Computed values

Calculations on In25Se24 [P-31m] with r2SCAN+rVV10, harmonic yield a r2SCAN-calculated lowest optical vibrational frequency at Γ (minus sign for imaginary modes) of 17 cm⁻¹, an ω_max(Γ) (r2SCAN, no LO-TO splitting) of 234 cm⁻¹, a r2SCAN frequency of the softest cell-doubling mode (imaginary shown as negative) of 10 cm⁻¹, a max. imag. phonon freq. (r2SCAN, listed as negative, 0 if none) of 0 cm⁻¹, a highest lattice vibrational frequency from the r2SCAN meta-GGA of 237 cm⁻¹ and a phonon DOS centroid (r2SCAN) of 124 cm⁻¹. Calculations on HgBe2Te3 (mercury beryllium telluride) [Pmn21, No. 31] with r2SCAN+rVV10, harmonic yield a r2SCAN-calculated lowest optical vibrational frequency at Γ (minus sign for imaginary modes) of 14 cm⁻¹, an ω_max(Γ) (r2SCAN, no LO-TO splitting) of 491 cm⁻¹, a r2SCAN frequency of the softest cell-doubling mode (imaginary shown as negative) of 10 cm⁻¹, a max. imag. phonon freq. (r2SCAN, listed as negative, 0 if none) of 0 cm⁻¹, a highest lattice vibrational frequency from the r2SCAN meta-GGA of 492 cm⁻¹ and a phonon DOS centroid (r2SCAN) of 207 cm⁻¹. Calculations on YCu2ScTe4 (yttrium copper scandium telluride) [P2/m, No. 10] with r2SCAN, harmonic yield a r2SCAN-calculated lowest optical vibrational frequency at Γ (minus sign for imaginary modes) of 46 cm⁻¹, an ω_max(Γ) (r2SCAN, no LO-TO splitting) of 221 cm⁻¹, a r2SCAN frequency of the softest cell-doubling mode (imaginary shown as negative) of 30 cm⁻¹, a max. imag. phonon freq. (r2SCAN, listed as negative, 0 if none) of 0 cm⁻¹, a highest lattice vibrational frequency from the r2SCAN meta-GGA of 232 cm⁻¹ and a phonon DOS centroid (r2SCAN) of 118 cm⁻¹. With r2SCAN, harmonic, we obtain for BaZn2As2O8 [R-3, No. 148] a r2SCAN-calculated lowest optical vibrational frequency at Γ (minus sign for imaginary modes) of 76 cm⁻¹, an ω_max(Γ) (r2SCAN, no LO-TO splitting) of 904 cm⁻¹, a r2SCAN frequency of the softest cell-doubling mode (imaginary shown as negative) of 51 cm⁻¹, a max. imag. phonon freq. (r2SCAN, listed as negative, 0 if none) of 0 cm⁻¹, a highest lattice vibrational frequency from the r2SCAN meta-GGA of 908 cm⁻¹ and a phonon DOS centroid (r2SCAN) of 359 cm⁻¹. With r2SCAN, harmonic, we obtain for Ru3Zn2Si2 (ruthenium zinc silicide) [I4/mmm, No. 139] a r2SCAN-calculated lowest optical vibrational frequency at Γ (minus sign for imaginary modes) of -16 cm⁻¹, an ω_max(Γ) (r2SCAN, no LO-TO splitting) of 402 cm⁻¹, a r2SCAN frequency of the softest cell-doubling mode (imaginary shown as negative) of -146 cm⁻¹, a max. imag. phonon freq. (r2SCAN, listed as negative, 0 if none) of -146 cm⁻¹ and a highest lattice vibrational frequency from the r2SCAN meta-GGA of 402 cm⁻¹. Calculations on TmLaO2Te [I4mm, No. 107] with r2SCAN, harmonic yield a r2SCAN-calculated lowest optical vibrational frequency at Γ (minus sign for imaginary modes) of 65 cm⁻¹, an ω_max(Γ) (r2SCAN, no LO-TO splitting) of 478 cm⁻¹, a r2SCAN frequency of the softest cell-doubling mode (imaginary shown as negative) of 18 cm⁻¹, a max. imag. phonon freq. (r2SCAN, listed as negative, 0 if none) of 0 cm⁻¹, a highest lattice vibrational frequency from the r2SCAN meta-GGA of 574 cm⁻¹ and a phonon DOS centroid (r2SCAN) of 231 cm⁻¹. With r2SCAN, harmonic, we obtain for Zr2Sn intermetallic [P63/mmc, No. 194] a r2SCAN-calculated lowest optical vibrational frequency at Γ (minus sign for imaginary modes) of 77 cm⁻¹, an ω_max(Γ) (r2SCAN, no LO-TO splitting) of 221 cm⁻¹, a r2SCAN frequency of the softest cell-doubling mode (imaginary shown as negative) of 66 cm⁻¹, a max. imag. phonon freq. (r2SCAN, listed as negative, 0 if none) of 0 cm⁻¹, a highest lattice vibrational frequency from the r2SCAN meta-GGA of 221 cm⁻¹ and a phonon DOS centroid (r2SCAN) of 146 cm⁻¹. Calculations on MgSc2HfTe6 (magnesium scandium hafnium telluride) [P-31m, No. 162] with r2SCAN+rVV10, harmonic yield a r2SCAN-calculated lowest optical vibrational frequency at Γ (minus sign for imaginary modes) of 33 cm⁻¹, an ω_max(Γ) (r2SCAN, no LO-TO splitting) of 272 cm⁻¹, a r2SCAN frequency of the softest cell-doubling mode (imaginary shown as negative) of 15 cm⁻¹, a max. imag. phonon freq. (r2SCAN, listed as negative, 0 if none) of 0 cm⁻¹, a highest lattice vibrational frequency from the r2SCAN meta-GGA of 277 cm⁻¹ and a phonon DOS centroid (r2SCAN) of 130 cm⁻¹. With r2SCAN+rVV10, harmonic, we obtain for Hf2SbSe6 [P-31m] a r2SCAN-calculated lowest optical vibrational frequency at Γ (minus sign for imaginary modes) of 45 cm⁻¹, an ω_max(Γ) (r2SCAN, no LO-TO splitting) of 219 cm⁻¹, a r2SCAN frequency of the softest cell-doubling mode (imaginary shown as negative) of 21 cm⁻¹, a max. imag. phonon freq. (r2SCAN, listed as negative, 0 if none) of 0 cm⁻¹, a highest lattice vibrational frequency from the r2SCAN meta-GGA of 227 cm⁻¹ and a phonon DOS centroid (r2SCAN) of 130 cm⁻¹. Calculations on Zn3Sc3N5 (zinc scandium nitride) [P63/mmc, No. 194] with r2SCAN, harmonic yield a r2SCAN-calculated lowest optical vibrational frequency at Γ (minus sign for imaginary modes) of 47 cm⁻¹, an ω_max(Γ) (r2SCAN, no LO-TO splitting) of 641 cm⁻¹, a r2SCAN frequency of the softest cell-doubling mode (imaginary shown as negative) of 26 cm⁻¹, a max. imag. phonon freq. (r2SCAN, listed as negative, 0 if none) of 0 cm⁻¹, a highest lattice vibrational frequency from the r2SCAN meta-GGA of 749 cm⁻¹ and a phonon DOS centroid (r2SCAN) of 340 cm⁻¹. Calculations on Zr2RbSeS3 [Cmcm, No. 63] with r2SCAN+rVV10, harmonic yield a r2SCAN-calculated lowest optical vibrational frequency at Γ (minus sign for imaginary modes) of 24 cm⁻¹, an ω_max(Γ) (r2SCAN, no LO-TO splitting) of 318 cm⁻¹, a r2SCAN frequency of the softest cell-doubling mode (imaginary shown as negative) of 18 cm⁻¹, a max. imag. phonon freq. (r2SCAN, listed as negative, 0 if none) of 0 cm⁻¹, a highest lattice vibrational frequency from the r2SCAN meta-GGA of 332 cm⁻¹ and a phonon DOS centroid (r2SCAN) of 174 cm⁻¹. Calculations on Li2Al2W3TeO16 [P2] with r2SCAN, harmonic yield a r2SCAN-calculated lowest optical vibrational frequency at Γ (minus sign for imaginary modes) of 78 cm⁻¹, an ω_max(Γ) (r2SCAN, no LO-TO splitting) of 938 cm⁻¹, a r2SCAN frequency of the softest cell-doubling mode (imaginary shown as negative) of 40 cm⁻¹, a max. imag. phonon freq. (r2SCAN, listed as negative, 0 if none) of 0 cm⁻¹, a highest lattice vibrational frequency from the r2SCAN meta-GGA of 958 cm⁻¹ and a phonon DOS centroid (r2SCAN) of 431 cm⁻¹. With r2SCAN, harmonic, we obtain for Hf4KRbSb4ON [P4/mmm, No. 123] a r2SCAN-calculated lowest optical vibrational frequency at Γ (minus sign for imaginary modes) of -26 cm⁻¹, an ω_max(Γ) (r2SCAN, no LO-TO splitting) of 563 cm⁻¹, a r2SCAN frequency of the softest cell-doubling mode (imaginary shown as negative) of -25 cm⁻¹, a max. imag. phonon freq. (r2SCAN, listed as negative, 0 if none) of -26 cm⁻¹ and a highest lattice vibrational frequency from the r2SCAN meta-GGA of 578 cm⁻¹. With r2SCAN+rVV10, harmonic, we obtain for ZrTaS4 (zirconium tantalum sulfide) [Pmc21, No. 26] a r2SCAN-calculated lowest optical vibrational frequency at Γ (minus sign for imaginary modes) of 22 cm⁻¹, an ω_max(Γ) (r2SCAN, no LO-TO splitting) of 375 cm⁻¹, a r2SCAN frequency of the softest cell-doubling mode (imaginary shown as negative) of 15 cm⁻¹, a max. imag. phonon freq. (r2SCAN, listed as negative, 0 if none) of 0 cm⁻¹, a highest lattice vibrational frequency from the r2SCAN meta-GGA of 375 cm⁻¹ and a phonon DOS centroid (r2SCAN) of 225 cm⁻¹. Calculations on Rb2CuNbTe4 [Fddd] with r2SCAN+rVV10, harmonic yield a r2SCAN-calculated lowest optical vibrational frequency at Γ (minus sign for imaginary modes) of 18 cm⁻¹, an ω_max(Γ) (r2SCAN, no LO-TO splitting) of 266 cm⁻¹, a r2SCAN frequency of the softest cell-doubling mode (imaginary shown as negative) of 5 cm⁻¹, a max. imag. phonon freq. (r2SCAN, listed as negative, 0 if none) of 0 cm⁻¹, a highest lattice vibrational frequency from the r2SCAN meta-GGA of 274 cm⁻¹ and a phonon DOS centroid (r2SCAN) of 105 cm⁻¹. With r2SCAN, harmonic, we obtain for NbCsTeO6 [Imma, No. 74] a r2SCAN-calculated lowest optical vibrational frequency at Γ (minus sign for imaginary modes) of -98 cm⁻¹, an ω_max(Γ) (r2SCAN, no LO-TO splitting) of 896 cm⁻¹, a r2SCAN frequency of the softest cell-doubling mode (imaginary shown as negative) of -91 cm⁻¹, a max. imag. phonon freq. (r2SCAN, listed as negative, 0 if none) of -98 cm⁻¹ and a highest lattice vibrational frequency from the r2SCAN meta-GGA of 908 cm⁻¹.